First-principles data

initially unpassivated ruthenium (10-10) surface with iodine adsorbed to an areal density of 1.1 atoms/nm², reaction I(g) → I(surface), periodic surface cell, 0.92 nm² in area
functional: rev-vdW-DF2//r²SCAN+rVV10
remark: r2SCAN+rVV10 missed its lab check; r2SCAN+rVV10's magnetism here may be an artefact
average reaction energy from zero to this coverage: -3.52 eV

tetragonal SrTiO3(001) in a reconstructed, hydroxylated SrO-terminated form with OH shared between two Sr and lattice OH, after Cl substitution of 6.6 OH nm⁻², reaction OH(surface) + HCl(g) → Cl(surface) + H2O(g), periodic surface cell, 1.21 nm² in area
functional: RPBE//r²SCAN+rVV10
remark: not checked against measurements; a rebuilt layer, which a real surface needn't reach
average reaction energy from zero to this coverage: -0.78 eV
mean energy of reaction for raising the coverage from 5.0 per nm² to this value: -0.55 eV